Calculated properties

crystal  space group  case  method  result
CuWO₄ (copper tungstate)  P-1  at T = 300 K  DFT (r2SCAN)  phononic part of the thermal conductivity for heat flow along the crystallographic a axis 5.2 W/(m K); b-axis lattice thermal conductivity 4.7 W/(m K); c-axis phonon thermal conductivity kph 5.1 W/(m K)
MgZnGeO4  P4122  at 600 K  DFT (r2SCAN)  intragranular κ_lat along the a axis (grain size 100 nm) 3.6 W/(m K); κL ∥ b (within one 100 nm grain) 3.6 W/(m K); c-axis κph within one 100 nm crystallite 3.9 W/(m K)
Cr₃B₇O₁₃Br  F-43c  -  r²SCAN+U  average on-site harmonic force constant for chromium 202 N/m; average on-site harmonic force constant for boron 525 N/m; average on-site harmonic force constant for oxygen 429 N/m; average on-site harmonic force constant for bromine 45 N/m
K₂Mg(CO₃)₂ (potassium magnesium carbonate)  R-3m  free carriers (electrons)  r²SCAN + spin-orbit coupling  S at carrier concentration 1e+18 cm⁻³ and T = 900 K -655 uV/K; S at carrier concentration 1e+19 cm⁻³ and T = 900 K -457 uV/K; S at carrier concentration 1e+20 cm⁻³ and T = 900 K -263 uV/K; S at carrier concentration 1e+21 cm⁻³ and T = 900 K -99 uV/K